Simulation summary

wurtzite AlN (space group P63mc), interstitial Al, charge +2, spin 1/2, about C3v symmetry, nucleus: Al with 3 N at 1.83 Å and 6 Al at 2.41 Å, part of the defect and with the most spin; PBEsol on HSE06 geometries (remark: this charge is never the stable one; the isotropic part lacks core polarization); ²⁷Al isotropic hyperfine coupling constant: 949 MHz; ²⁷Al anisotropic hyperfine constant b (A∥ = a + 2b): 42.7 MHz
alpha-alumina (space group R-3c, no. 167), oxygen-site nitrogen paired with an aluminum vacancy defect, charge -3, spin 1/2, about C1 symmetry, nucleus: Al with 1 N at 1.82 Å and 5 O at 1.89 to 2.01 Å, 1.82 Å from the atom with the most spin; HSE06 hybrid DFT (remark: the isotropic part lacks core polarization); ²⁷Al isotropic hyperfine coupling constant: -40.0 MHz; ²⁷Al anisotropic hyperfine constant b (A∥ = a + 2b): -0.93 MHz
α-quartz silica, silicon-site aluminum paired with oxygen-site nitrogen, charge +1, spin 1/2, about C1 symmetry, nucleus: Al with 3 O at 1.66 to 1.95 Å and 1 N at 1.92 Å, part of the defect, 1.92 Å from the atom with the most spin; PBEsol on HSE06 geometries (remark: the isotropic part lacks core polarization); ²⁷Al isotropic hyperfine coupling constant: -23.5 MHz; ²⁷Al anisotropic hyperfine constant b (A∥ = a + 2b): 1.36 MHz